1. Sn2Rh (I4/mcm): DFT-r2SCAN highest phonon frequency 228 cm-1, mean phonon frequency 120 cm-1, Debye temperature of the mean phonon frequency 231 K, widest phonon gap 0 cm-1, zero point energy 22.4 meV/atom, isochoric specific heat at 298 K 0.213 J/(g K)
2. C7H10O5 (P1): r2SCAN+rVV10 isochoric specific heat at 298 K 1.03 J/(g K)
3. Zr3Gd4O12 (P-1): DFT-r2SCAN rms displacement along one axis at 0 K (Gd) 0.030 Å, rms displacement along one axis at 0 K (Zr) 0.033 Å, rms displacement along one axis at 0 K (O) 0.055 Å
4. RhSeF (P3m1), valence-band holes: HSE06 + SOC Seebeck coefficient at 900 K (doping 1e+18 per cm³) 633 μV/K, Seebeck coefficient at 900 K (doping 1e+19 per cm³) 436 μV/K, Seebeck coefficient at 900 K (doping 1e+20 per cm³) 244 μV/K, Seebeck coefficient at 900 K (doping 1e+21 per cm³) 99 μV/K
5. Ba3B2S6 (C2/c): r2SCAN+rVV10 highest phonon frequency 873 cm-1, highest longitudinal phonon frequency at gamma 873 cm-1, mean phonon frequency 264 cm-1, Debye temperature of the mean phonon frequency 507 K, widest phonon gap 300 cm-1, zero point energy 49.1 meV/atom
6. BiInPt2Ti2 (I-42d): DFT-r2SCAN rms displacement at 298 K (Ti, c) 0.073 Å, rms displacement at 298 K (Ti, perpendicular to c) 0.074 Å, rms displacement at 298 K (Pt, c) 0.073 Å, rms displacement at 298 K (Pt, perpendicular to c) 0.073 Å, rms displacement at 298 K (In, c) 0.075 Å, rms displacement at 298 K (In, perpendicular to c) 0.078 Å
7. PbFCl-type BiOBr, 300 K: r2SCAN+rVV10 median speed (heat carriers along the worst direction) 0.91 km/s, median lifetime (heat carriers along the worst direction) 10 ps
8. TaCuK2Se4 (Fddd), 300 K: r2SCAN+rVV10 median speed (heat carriers along the best direction) 1.6 km/s, median lifetime (heat carriers along the best direction) 2.7 ps